## CsAgZnCl5 [C2/c]
r²SCAN+rVV10 results
conduction-band effective mass: 1.10 mₑ

## NaCa2AcO4 [#139]
r2SCAN results
conduction-band effective mass: 0.66 mₑ

## CaInP [#156]
r²SCAN+rVV10 results
conduction-band effective mass: 0.40 mₑ

## KNa2AgBr4 [#63]
r²SCAN+rVV10 results
conduction-band effective mass: 0.39 mₑ

## Ca4Te3I2 [#12]
r²SCAN+rVV10 results
conduction-band effective mass: 0.48 mₑ

## Ba4Ga2O7 [#14]
r2SCAN results
conduction-band effective mass: 0.43 mₑ

## SnV2WO8 [#65]
r²SCAN+U results
conduction-band effective mass: 0.86 mₑ

## LiYNiGe [#216]
r2SCAN results
conduction-band effective mass: 0.67 mₑ

## La3Al2VO9 [#12]
r²SCAN+U results
conduction-band effective mass: 2.30 mₑ

## CuMgNiF6 [#102]
r²SCAN+U results
conduction-band effective mass: 4.80 mₑ

## MgCoTeO6 [#149]
r²SCAN+U results
conduction-band effective mass: 4.70 mₑ

## YMgCuP2 [#156]
r2SCAN results
conduction-band effective mass: 0.49 mₑ

## Er2Te4O11 [#15]
r2SCAN results
conduction-band effective mass: 2.40 mₑ

## Mg2FeO2(BO3) [#55]
r²SCAN+U results
conduction-band effective mass: 2.60 mₑ

## NaAg2ICl8 [#10]
r²SCAN+rVV10 results
conduction-band effective mass: 8.00 mₑ

## DyAgSe2 [I41md]
r2SCAN results
conduction-band effective mass: 0.23 mₑ